DFT results

Task: estimate the PBE result for WRe7 [Pmmm, No. 47].
Answer: average DOS within approximately ±0.2 eV of the Fermi level 0.804 states/eV per atom

Task: estimate the PBE+rVV10L result for PbSrNb2O6 [P4/mmm].
Answer: average DOS within approximately ±0.2 eV of the Fermi level 0.315 states/eV per atom

Q: What does r2SCAN give for SrBaNb2O6 [P4/mmm]?
A: The average DOS within approximately ±0.2 eV of the Fermi level is 0.242 states/eV per atom.

Q: What does PBE give for Cu2Cd2N [P4/mmm, No. 123]?
A: The average DOS within approximately ±0.2 eV of the Fermi level is 0.372 states/eV per atom.

Q: What does PBEsol give for Ba2HfZrP4 [P4mm] (+1% biaxial strain in the (001) plane) (remark: doubtful)?
A: The average DOS within approximately ±0.2 eV of the Fermi level is 0.070 states/eV per atom.

Q: What does PBE give for Ni4GeSi3 [Pm, No. 6]?
A: The average DOS within approximately ±0.2 eV of the Fermi level is 0.300 states/eV per atom.

Q: What does optB86b-vdW give for Cd5Al3 [Amm2]?
A: The average DOS within approximately ±0.2 eV of the Fermi level is 0.367 states/eV per atom.

Q: What does PBEsol give for SrCoO3 [Pm-3m, No. 221] (on the lattice of SrSnO3)?
A: The average DOS within approximately ±0.2 eV of the Fermi level is 0.816 states/eV per atom, the degree of spin polarisation around EF is -68.77 % and the largest local spin magnetic moment μ_spin is 2.329 Bohr magnetons.
Experimentally, unstrained SrCoO3 (cubic perovskite, Pm-3m) has an ordered moment of 2.1 μB (polycrystal, for Co, electrochemical synthesis).

Q: What does PBEsol give for Ni3In2PBr [R3m, No. 160] (+2% biaxial strain in the (0001) plane)?
A: The average DOS within approximately ±0.2 eV of the Fermi level is 0.451 states/eV per atom, the total energy per atom referenced to zero strain is 5.359 meV/atom and the average in-plane normal stress (+ tensile, − compressive) is 2.674 GPa.

Q: What does PBEsol give for CoFe2 [Fmmm] (-1% biaxial strain in the (001) plane)?
A: The average DOS within approximately ±0.2 eV of the Fermi level is 0.719 states/eV per atom, the Fermi-surface average of vF is 3.738 10⁵ m/s, the degree of spin polarisation around EF is -37.81 % and the largest local spin magnetic moment μ_spin is 2.503 Bohr magnetons.

Q: What does PW91 give for SnGe5Si2 [P3m1]?
A: The average DOS within approximately ±0.2 eV of the Fermi level is 0.071 states/eV per atom.

Q: What does PBEsol give for Fe7Co [P2/m, No. 10]?
A: The average DOS within approximately ±0.2 eV of the Fermi level is 0.895 states/eV per atom, the degree of spin polarisation around EF is 27.05 % and the largest local spin magnetic moment μ_spin is 2.361 Bohr magnetons.